- gas-phase reaction Ge(NMe2)3(OiPr) → Ge(NMe2)2(OiPr) + NMe2: a collision-limit estimate on CCSD(T)//PBE0-D3(BJ) (remark: not checked against measurements) log10 of the upper limit to the high-pressure-limit rate constant (s⁻¹) at 200 °C -14.9, log10 of the upper limit to the high-pressure-limit rate constant (s⁻¹) at 300 °C -8.7, log10 of the upper limit to the high-pressure-limit rate constant (s⁻¹) at 400 °C -4.4
- aqueous species InCl(OH)(H2O)4⁺, octahedral, singlet: B3LYP-D4/C-PCM with no outer waters maximum harmonic vibrational wavenumber 3806 cm⁻¹
- Ti(N(CH3)2) adsorbed on Al-terminated γ-TiAl(110): rev-vdW-DF2 shortest bond from adsorbate Ti to surface Ti 2.49 Å, shortest adsorbate-to-substrate Ti–Al bond distance 2.70 Å, shortest adsorbate-to-substrate N–Al bond distance 2.02 Å, intramolecular Ti–N bond length of the adsorbed species 2.09 Å, intramolecular C–N bond length of the adsorbed species 1.47 Å, intramolecular Ti–C bond length of the adsorbed species 2.60 Å
- pseudomorphic W on bare ZrN(100): r²SCAN+rVV10 (remark: this method missed its lab check on wetting) ΔE per atom for adding monolayer 1 from unstrained bulk metal (< 0 for wetting) 2.82 eV, energy cost per atom of growing monolayer 2 from strain-free bulk metal -1.03 eV, energy cost per atom of growing monolayer 3 from strain-free bulk metal 0.52 eV, change in surface energy on adding the first monolayer, relative to the bulk metal 4.32 J m⁻², binding energy per atom of the first monolayer relative to free atoms (positive = bound) 5.53 eV
- aluminium nitride (AlN): optB88-vdW//rev-vdW-DF2 (remark: not checked against measurements) formation energy per atom -1.66 eV/atom; vs measured: formation enthalpy = -76.5 kcal/mol (298 K)
- rearranged OH-terminated amorphous SiO2 after adsorption of 1.4 HCl/nm², 1.45 nm² cell: r²SCAN+rVV10 (remark: a rebuilt layer, which a real surface needn't reach; from a provisional projection; one patch of a glass that a learned potential made) back-bond strength as mean ICOHP before modification, O–Si bonds that stay intact at surface O bonding to 1 added H -8.94 eV, average O-Si back-bond ICOHP after surface modification (unbroken bonds, surface O with 1 added H) -8.82 eV
- gaseous GeH2(NH3), name: amminedihydridogermanium: ωB97X-D3(BJ) ZPVE 1.432 eV, lowest harmonic wavenumber ν̃_min 135 cm⁻¹, maximum harmonic vibrational wavenumber 3638 cm⁻¹
- gas-phase ion-pair formation e⁻ + Zn(OEt) → Zn⁺ + OEt⁻ + e⁻: CCSD(T)//ωB97X-D3(BJ) (remark: not checked against measurements) thermochemical threshold at 0 K 9.02 eV